Simulation summary

The neutral point defect V_Se in rhombohedral K1 Pt2 Se3 (R-3m) (24-atom supercell, referenced to the pure elements) was studied in LAK (remark: doubtful: it includes the strain energy of another functional's geometry), where its formation enthalpy equals 2.5 eV. Within r2SCAN+D4, the neutral point defect V_La in trigonal In2 La1 N3 (P-3m1) (24-atom supercell, referenced to the pure elements) (remark: doubtful: it includes the strain energy of another functional's geometry) is found to have a formation enthalpy of 7.0 eV. The neutral point defect V_Sn (site 1 of 2) in orthorhombic ordered Sn0.5Ge0.25Si0.25O2 (Cmm2) (24-atom supercell, referenced to the pure elements) was studied in PBEsol, where its formation enthalpy equals 10.9 eV. The neutral point defect H_i in trigonal Re2 W1 (P-3m1) (24-atom supercell, W-rich conditions) was studied in SevenNet-l3i5 (machine-learned potential), where its formation enthalpy equals 0.3 eV. A neutral Si interstitial in 6H-SiC (P63mc) (48-atom cell, C-rich) was studied in LDA (remark: doubtful: it includes the strain energy of another functional's geometry), where its formation enthalpy equals 9.0 eV. The neutral point defect As_In in a sheet of As1 Cl1 In1 Lu1 (36-atom supercell, referenced to the pure elements) was studied in WC (remark: doubtful: it includes the strain energy of another functional's geometry), where its formation enthalpy equals 1.4 eV. The neutral point defect V_O (4-fold site) in rhombohedral ordered In0.5Ga0.5AlO3 (R3) (40-atom supercell, referenced to the pure elements) was studied in PBE, where its formation enthalpy equals 4.3 eV. Within PBEsol, the neutral point defect N_i in tetragonal ordered Sc0.5Al0.5N (P4/mmm) (32-atom supercell, referenced to the pure elements) is found to have a formation enthalpy of 1.5 eV. A neutral C vacancy (site 2 of 3) in Ti2Mo2C3 (R3m) (28-atom cell, from the pure elements) was studied in LDA (remark: doubtful: it includes the strain energy of another functional's geometry), where its formation enthalpy equals 1.6 eV. Within r²SCAN, the neutral point defect C_i in cubic Rh2 Sr1 (Fd-3m) (24-atom supercell, Sr-rich conditions) (remark: doubtful) is found to have a formation enthalpy of -0.6 eV. Within LDA, the neutral point defect V_Ga (next to 3 P and 1 Sb) in rhombohedral ordered GaP0.5Sb0.5 (R3m) (32-atom supercell, referenced to the pure elements) (remark: doubtful: it includes the strain energy of another functional's geometry) is found to have a formation enthalpy of 2.2 eV. The neutral point defect Ta_Al (next to 8 Al and 4 Ta) in tetragonal Ag1 Al5 Ta2 (P4/mmm) (32-atom supercell, referenced to the pure elements) was studied in SevenNet-l3i5 (machine-learned potential), where its formation enthalpy equals 0.1 eV.